| Formula | Space group | System | Theory | Result |
|---|---|---|---|---|
| trigonal chromium titanium fluoride CrTi$_2$F$_9$ | P$\bar{3}$m1, trigonal | - | r2SCAN meta-GGA | V/N 14.6 Å³ per atom |
| orthorhombic strontium lanthanum oxide Sr$_2$La$_2$O$_5$ | Cmce, orthorhombic | - | r2SCAN, of the electrons alone, at long wavelengths | n$_{max}$ − n$_{min}$ 0.074; RI 2.056 |
| rhombohedral HgZn$_7$(O$_2$)$_8$ | R$\bar{3}$, rhombohedral | - | r2SCANh | formation energy per atom -0.75 eV/atom |
| Ag4TeSe5 | I4/m | (321) surface | r2SCAN meta-GGA | electron work function 5.32 eV |